First-principles data

r2SCAN+rVV10 gives the reaction Hf(C2H5)3* + F* + C2H6(g) → Hf(C2H5)4* + HF(g) at a top Hf atom (originally bonded to 6 F; already out on the surface, 6.3 Å from its lattice site) on fluorinated (-111)-oriented slab of monoclinic HfO2 with 18.3 × 10¹⁴ fluorine atoms per cm² (1.31 nm² supercell with the surface rebuilt) (remark: not checked against measurements; includes a rearrangement of the surface; the surface has many rebuilt forms, and lower ones may exist; the surface is metastable, as it has a lower form) a ligand uptake energy (negative = exothermic) of 3.25 eV.
ωB97M-V//r2SCAN+rVV10 predicts that the reaction Al* + F* + CH4(g) → Al(CH3)* + HF(g) at a top Al atom (originally bonded to 6 F) on α-AlF3(01-12) at its sixfold site (1.92 nm² cell) (remark: not checked against measurements) has a ligand uptake energy (negative = exothermic) of 2.06 eV.
rev-vdW-DF2//r2SCAN+rVV10 predicts that the reaction Hf(tfac)* + F* + Htfac(g) → Hf(tfac)2* + HF(g) (tfac = trifluoroacetylacetonate) at a top Hf atom (originally bonded to 6 F) on HfF4(100) (lateral cell area of 1.52 nm²) (remark: not checked against measurements; a state may be metastable) has a ligand uptake energy (negative = exothermic) of 0.13 eV.